Simulation summary

DFT-r2SCAN run on B2P2O7F2 (P-1) finished: volume = 10.7 Å^3/atom